First-principles data

pristine wurtzite ZnO(10-10), etch step (*Br)2(*O)2(*OH)Zn → the surface without it + ZnBr2(g) (ZnBr2 leaving; once the site has reacted with 2 HBr), cell area 1.34 nm²
functional: r2SCAN+rVV10
remark: it's only for a move to another site; the saddle may be that of another motion
Zn-O distance at the transition state (a bond that the reaction breaks, shortest of 3): 1.99 Å
Zn-O distance at the transition state (a bond that the reaction breaks, longest of 3): 4.48 Å
Br-Zn distance at the transition state (a bond that the reaction breaks, shorter of two): 2.51 Å
Br-Zn distance at the transition state (a bond that the reaction breaks, longer of two): 4.33 Å
lower bound on the transition state's imaginary frequency: 54 cm-1

amorphous gallium-zinc oxide (1:5 Ga:Zn), Zn atom (bonded to 4 O; 2.37 Å from the defect) at interstitial H (charge -1; as a hydroxyl; nearest metals Zn at 2.4 Å, Zn at 2.4 Å, Zn at 2.5 Å, Ga at 2.6 Å and Zn at 2.8 Å)
functional: LAK on r2SCAN geometries
remark: such values missed their lab check; a learned potential made the glass; metals trap two of the electrons, and in HSE06 such forms are almost never as stable as charge +1
quadrupole coupling C_Q of ⁶⁷Zn: 30.5 MHz

amorphous InGaZnO_x (In/Ga/Zn molar ratio 4/1/1), H atom (of a hydroxyl; nearest O at 0.972 and 2.04 Å; its O has In at 2.09 Å (which has 5 O), In at 2.28 Å (6 O), In at 2.41 Å (6 O)) at interstitial H (charge +1; as a hydroxyl; nearest metals In at 2.5 Å, In at 2.5 Å, In at 2.8 Å, In at 3.0 Å and In at 3.3 Å)
functional: HSE06 on r2SCAN geometries
remark: such values missed their lab check, which had only other elements; a learned potential made the glass
quadrupole coupling C_Q of ²H: 0.283 MHz
field-gradient asymmetry η: 0.04

amorphous Ga-Zn oxide (Ga:Zn = 1:2), Zn atom (with a share of the trapped electrons; neighbours O at 1.92, 2.02 and 2.26 Å; nearest metal Ga at 2.38 Å; 4.93 Å from the defect) at an O vacancy holding one H (charge -1; as H on metal; the missing O was bonded to 1 Ga and 2 Zn; nearest metals Zn at 1.3 Å, Zn at 2.0 Å, Ga at 2.7 Å, Ga at 3.2 Å and Ga at 3.4 Å)
functional: LAK ΔSCF on r2SCAN geometries
remark: not checked against measurements; a learned potential made the glass; metals trap two of the electrons, and in HSE06 such forms are almost never as stable as charge +1; without the cell's charged background, about 0.2 eV higher per unit of positive charge
core-level Zn 2p binding-energy shift (relative to its element's mean in the defect-free film): -0.26 eV

amorphous SiO₂ slab bearing 4.1 OH per square nanometer of surface, band of the O-H stretch of hydrogen-bonded OH bonded to Si (one mode per cell) at the reacting site before the step O-H* + O-Ru(C5H5)* → (O)2Ru* + CpH (earlier: RuCp2 binds at O-H and loses Cp as CpH), simulation cell of 1.5 nm²
functional: PBEsol
remark: such values missed their lab check in r2SCAN+rVV10; one small patch, and a learned potential made the glass
harmonic wavenumber: 3317 cm-1

water attack on Si(SiH₃)₃-H (a cluster analogue of silicon) with Si–H bond rupture in aqueous media, extra explicit H2O: 6, medium: pure water, mechanism: direct with no adduct
functional: LC-ωPBE-D3(BJ)/SMD//B3LYP-D4
remark: this method missed its lab check
Gibbs energy of the reactant complex relative to the separated reactants (25 °C): 15.7 kJ/mol
Gibbs energy of the transition state relative to the separated reactants (Si-O forms, Si-H breaks and 4 H transfers, 25 °C): 138.5 kJ/mol
Gibbs energy of the product complex relative to the separated reactants (25 °C): -14.7 kJ/mol

Ga₂O₃ (amorphous), Ga atom (neighbours O at 1.86, 1.86, 1.97 and 2.01 Å; nearest metal Ga at 2.66 Å; 1.8 Å from the defect) at an O vacancy with one H 3.0 Å away (charge 0; as H on metal; the missing O was bonded to 3 Ga; the metals nearest to the vacant site are Ga at 1.2 Å, Ga at 1.8 Å, Ga at 2.5 Å, Ga at 3.1 Å and Ga at 3.2 Å)
functional: r²SCAN
remark: not checked against measurements; a learned potential made the glass; this method's Ga and In couplings were 30 to 70% too small in two measured radicals; the isotropic part lacks core polarization; this form is never the stable one in HSE06
isotropic ⁶⁹Ga hyperfine coupling: 398 MHz
principal ⁶⁹Ga hyperfine value (smallest in size): 366 MHz
principal ⁶⁹Ga hyperfine value (middle in size): 373 MHz
principal ⁶⁹Ga hyperfine value (largest in size): 455 MHz

Ni3Si [Pm-3m], dissolved Os, rich limits set by the pure elements or spontaneous vacancies, ignoring other compounds
functional: PBEsol on r2SCAN geometries
remark: the same calculation in r2SCAN missed its lab check
equilibrium activation energy of diffusion by Ni vacancies, from its most stable site (Ni-rich): 3.04 eV
equilibrium activation energy of diffusion by Ni vacancies, from its most stable site (Si-rich): 2.19 eV

the reaction Co(CO)2(NO)* → Co(CO)2* + NO* on Co/Si-terminated CoSi2(110)
functional: r2SCAN+rVV10//rev-vdW-DF2
remark: this method puts whole depositions too far uphill
reaction energy (each species adsorbed separately): -0.02 eV

ZrSiO4 [I41/amd], Y on Zr's site, charge 0, spin 1/2, about C1 symmetry, nucleus: Y with 8 O at 2.22 to 2.39 Å, part of the defect, 4.83 Å from the atom with the most spin
functional: PBEsol on HSE06 geometries
remark: the defect's images may have set the spin's place; the isotropic part lacks core polarization
isotropic ⁸⁹Y hyperfine coupling a: -1.09 MHz
axial ⁸⁹Y hyperfine coupling b (A∥ = a + 2b): -0.94 MHz

parallel bilayer of MoGe2N4 with its upper layer shifted 1/6 of the cell's long diagonal from AbBcBbA AbBcBbA stacking, sites lettered from the bottom, anions in capitals, AbBcBbA BcCaCcB is at 1/3
functional: r2SCAN+rVV10
remark: not checked against measurements
energy relative to AbBcBbA BcCaCcB stacking: 50.26 meV per unit cell
interlayer spacing between the facing atomic planes: 3.145 Å
electrostatic potential step (vacuum above minus below): 23.7 mV

short-circuited Ru(0001)/ZrO₂(111)/Ru(0001) capacitor with a polar Pca2_1 film, 6 cation planes thick, hcp Ru strained to fit the film, abrupt single-domain model, polarization counted from cubic fluorite, with 1 O removed for each outermost cation at its top interface, polarized toward the top interface, planes counted from the interface that the polarization points away from
functional: r2SCAN+rVV10
remark: not checked against measurements
out-of-plane polar cation-anion offset in cation plane 1: 0.13 Å
out-of-plane polar cation-anion offset in cation plane 2: 0.16 Å
out-of-plane polar cation-anion offset in cation plane 3: 0.15 Å
out-of-plane polar cation-anion offset in cation plane 4: 0.15 Å
out-of-plane polar cation-anion offset in cation plane 5: 0.14 Å

OH-terminated Si(111) (one OH per surface Si atom), band of the symmetric Si-O stretch of O bonded to two Si (mixed with the symmetric Si-C stretch of CH3 bonded to Si; one mode per cell) at the reacting site after the step O-H* + SiMe3(NMe2) → O-SiMe3* + HNMe2, simulation cell of 1.2 nm²
functional: rev-vdW-DF2
remark: not checked against measurements; an idealized termination; the product may have lower forms
infrared intensity (per cell, field normal to the surface): 0.0 km/mol

rutile TiO₂, Ir_Ti, charge +1, spin 1, about D2h symmetry, nucleus: Ir with 6 O at 1.91 to 1.97 Å, part of the defect and with the most spin
functional: HSE06
remark: transition-metal guests' couplings missed their lab check; much of the isotropic part may be the PAW potential's error; the PAW potential made test molecules' isotropic parts too large; the orbital term is left out, and may be large; the isotropic part lacks core polarization; in a test radical the isotropic part was over 25% off the all-electron value
isotropic ¹⁹³Ir hyperfine coupling a: -78.5 MHz

fluorinated monoclinic HfO2(-111), with 18.3 F per nm², C atom (bonded to 3 H and S) of intact adsorbed MeSH, coverage 0.76 per nm²
functional: r2SCAN on r2SCAN+rVV10 geometries
remark: the surface is metastable, as it has a lower form; a bond of the surface opens
Bader charge of C (ground state): -0.11 e
Bader charge of C (with the core hole, counting its charge): -1.12 e
adsorbate's gain of Bader electrons with the core hole (which overstates the charge transfer): 0.12

amorphous phase of WO₃, reaction W-O + HF → W-F + H-O of one molecule with one W-O bond, single typical site: bond length 1.93 Å, W under attack with 6 O neighbors, departing O with 2 W neighbors and a bond angle of 109°
functional: PBE0-D3(BJ) on r2SCAN+rVV10 geometries
remark: a learned potential made the glass; its cells are open ones, with large voids; the attacked bond doesn't fully break
calculated gap of the cell at Γ (at the transition state): 4.49 eV
calculated gap of the cell at Γ (in the product): 4.54 eV